First-principles data

Task: estimate the r2SCAN meta-GGA result for an O atom (bonded to 2 In and 2 Zn; 2.97 Å from the defect) at an O vacancy (charge +2; the missing O was bonded to 1 In, 1 Ga and 1 Zn; nearest metals Ga at 1.8 Å, Zn at 2.1 Å, In at 2.4 Å, Zn at 3.3 Å and In at 3.4 Å) in amorphous multicomponent oxide with In, Ga and Zn cations in a mole ratio of 5:1:3 (remark: not checked against measurements; a learned potential made the glass; without the cell's charged background, about 0.2 eV higher per unit of positive charge; with the core hole its sign may differ).
Answer: initial-state O 1s core-level shift (CLS) from the mean O binding energy in the defect-free film -0.07 eV and initial-state oxygen 1s core-electron binding energy minus that of the same atom without the defect 0.05 eV

Q: What does HSE06 on r2SCAN+rVV10 geometries give for a bilayer of WSSe (Se-W-S from the bottom) on WSSe (S-W-Se from the bottom) in AbA BcB stacking (at -2% biaxial strain, sites lettered from the bottom, anions in capitals) (remark: not checked against measurements)?
A: The energy spacing between the highest and second-highest valence bands at K is 35 meV and the difference in mean electrostatic potential at the atomic sites (upper layer minus lower) is -25.4 mV.

Task: estimate the r2SCAN+rVV10 result for the band of the bend of CH bonded to two C (the 3rd highest in wavenumber of 9 such; 2 modes per cell) at the reacting site after the step N-H* + SiPh(OMe)3 → N-SiPh(OMe)2* + MeOH on β-phase Si₃N₄ (0001) surface with areal densities of 6.0 NH₂/nm² and 6.0 NH/nm² (slab model with a cell area of 1.5 nm²) (remark: such values missed their lab check in r2SCAN+rVV10; the product may have lower forms).
Answer: ω_harm (intensity-weighted mean) 1205 1/cm and harmonic wavenumber after deuteration (H → D) 884 1/cm

Q: What does HSE06 hybrid DFT give for a substitutional zirconium impurity at the silicon site paired with a copper interstitial in quartz (SiO₂) [P3₂21, trigonal] (charge 0, spin 1/2, about C1 symmetry, nucleus: Si with 4 O at 1.59 to 1.62 Å, 4.74 Å from the atom with the most spin) (remark: this charge is never the stable one; the isotropic part lacks core polarization)?
A: The isotropic ²⁹Si hyperfine parameter A_iso is -7.54 MHz and the anisotropic ²⁹Si hyperfine constant b (A∥ = a + 2b) is -0.40 MHz.

Q: What does RPBE at r2SCAN's lattice give for a substitutional boron impurity at the germanium site paired with a vacancy on the silicon sublattice in zinc blende SiGe (ordered alloy, q = +1, C3v)?
A: The mean B–Si distance over 3 neighbors of the defect B atom in a 64-site cell with one k-point is 2.023 Å.

Task: estimate the r2SCAN ΔSCF on HSE06 geometries result for a Si atom (bonded to 1 H at 1.47 Å and 3 O at 1.63 to 1.65 Å; 1.6 Å from the defect's centre; 2.6 Å into the amorphous SiO2 from the interface) at an O dangling bond (backed by one Si) (charge 0; spin moment 1 μB; 4.2 Å into the amorphous SiO2 from the interface) in a stack of SiO2 on Si(111) (remark: atoms' shifts narrowly missed their lab check; one small model of the interface; the mean of any spin-split line; atoms move off their sites; the defect has rebonded away from its first site; the frozen core made Si's shifts 12% too large in test molecules; includes this model's interface dipole).
Answer: Si 2p core-level shift relative to the mean binding energy inside defect-free Si 3.58 eV

Task: estimate the PBEsol on rescaled r2SCAN geometries result for the W-N pair (W on Al's site and interstitial N) in Al [Fm-3m] (108-site supercell) (remark: not checked against measurements; the interaction reaches far, so further shells and periodic images may matter; may not be converged with the k-mesh; only an order of magnitude, with no vibrational entropy).
Answer: base-10 logarithm of the mass-action constant for pair formation at 100 °C (dilute solution, concentrations per host atom) 2.5 and base-10 logarithm of the mass-action constant for pair formation at 400 °C (dilute solution, concentrations per host atom) 1.9

Task: estimate the DD-PBE0 on HSE06 geometries result for a substitutional magnesium impurity at the germanium site in alpha-quartz GeO₂ [P3₁21, trigonal] (charge +2, spin 2, about C1 symmetry, nucleus: O with 1 Ge at 1.82 Å and 1 Mg at 2.13 Å, 3.07 Å from the atom with the most spin, mean of 3 alike) (remark: a lower, rearranged state exists; the ground state is unsure).
Answer: Fermi contact hyperfine coupling a_iso of ¹⁷O -14.4 MHz, axial component of the ¹⁷O hyperfine tensor, (A∥ − A_iso)/2 -34.3 MHz, eQV_zz/h at the ¹⁷O nucleus -14.9 MHz and spin-up minus spin-down electron count in the atom's Voronoi cell 0.946 electrons

Task: estimate the LAK on r2SCAN geometries result for an O atom (neighbours Zn at 2.03 Å (which has 4 O), In at 2.07 Å (5 O), In at 2.12 Å (5 O), In at 2.42 Å (4 O); 4.47 Å from the defect) at an O vacancy holding one H (charge 0; as H on metal; the missing O was bonded to 1 In, 1 Ga and 1 Zn; nearest metals Ga at 1.7 Å, Zn at 2.2 Å, In at 2.6 Å, Zn at 3.1 Å and Zn at 3.5 Å) in low-density amorphous InGaZnO₄ (5.53 g/cm³) (remark: a learned potential made the glass; this form is never the stable one in HSE06).
Answer: local s spin magnetization inside the PAW sphere 0.010 electrons and atomic p spin population (PAW sphere) 0.063 electrons

Q: What does r2SCAN meta-GGA give for an O atom (bonded to 1 Ga and 2 Zn; 2.83 Å from the defect) at an O vacancy holding one H (charge +1; as H on metal; the missing O was bonded to 2 Ga and 1 Zn; nearest metals Ga at 1.8 Å, Ga at 1.9 Å, Zn at 2.6 Å, Zn at 2.9 Å and Ga at 3.3 Å) in amorphous Ga-Zn-O with Ga:Zn = 1:1 (remark: not checked against measurements; a learned potential made the glass; without the cell's charged background, about 0.2 eV higher per unit of positive charge; with the core hole its sign may differ)?
A: The initial-state O 1s core-level shift (CLS) from the mean O binding energy in the defect-free film is -0.38 eV and the initial-state oxygen 1s core-electron binding energy minus that of the same atom without the defect is -0.05 eV.

Q: What does r2SCAN+rVV10 on rev-vdW-DF2 geometries give for an ordered monolayer of the thiol C6H6S (R-SH → RS* + H*, R = phenyl, H* on a surface anion) on anatase-type TiO₂ with a clean exposed (101) plane (molecular coverage 5.17 nm⁻², 2 per periodic cell) (remark: this kind of calculation missed its lab check; such changes were mostly too negative; not every molecule is bonded to the surface; protons moved, so the layer isn't quite the equation's product)?
A: The coating-induced vacuum level shift without band bending is -1.31 eV.

Q: What does PBE0-D3(BJ)//ωB97X-D3(BJ) give for the gas-phase oxidative addition Ir(acac)(cod) + CH4 → IrH(acac)(CH3)(cod) (acac: acetylacetonate, cod: 1,5-cyclooctadiene) (remark: the same calculation in ωB97M-V missed its lab check on activation energies)?
A: The enthalpy barrier at 298 K with respect to the free reactants on the singlet potential energy surface is 124.3 kJ mol⁻¹.